DFT-r2SCAN run on Cl substituting for N at the Σ5 (210)[001] symmetric tilt grain boundary in rock-salt TiN, most energetically favourable site, 1 impurity atom per 0.80 nm² (remark: may not be fully relaxed) finished: shortest Cl-Ti distance from the solute = 2.43 Å, shortest Cl-N distance from the solute = 2.65 Å, Bader charge of the Cl solute = -0.86 e, Voronoi volume of the Cl solute = 17.2 Å³